When tetragonal CoRu₃W₄ (I4/mmm, tetragonal) is calculated with r2SCAN meta-GGA, the calculated density is 15.88 g/cm³, the mean NN distance is 2.699 Å, the lattice constant a is 3.896 Å, the lattice parameter c is 15.12 Å and the average W-site bond length (14 nearest neighbors) is 2.878 Å. We ran r2SCAN meta-GGA on HfRhCuZn (I-4m2) and found that its calculated density is 11.51 g/cm³, its mean NN distance is 2.732 Å, its lattice constant a is 3.972 Å, its lattice parameter c is 7.506 Å and its average Cu-site bond length (12 nearest neighbors) is 2.758 Å.